HSE12s predicts that Hf2PtSe3Te3 (Cm) has a theoretical lowest direct bandgap of 0.836 eV.